1. Ti solute at the Σ9(114)[1-10] STGB in bcc W, solute on the roomiest W site, 0.85 nm² of boundary per solute atom: r²SCAN (remark: this method missed its lab check) energy change on moving the solute from a substitutional site in bulk W to the segregation site -0.48 eV
2. P at the W(001)/TiN(001) coincidence interface, Γ = 1/0.80 atoms/nm², 8:9 interface supercell, twisted by 45°, TiN lattice strained -0.2% and -0.2%: r²SCAN (remark: not checked against measurements; an idealized interface, with no sites tried inside the TiN) impurity segregation energy from substitutional solution in bulk tungsten, energetically most favourable site (negative if bound) -3.31 eV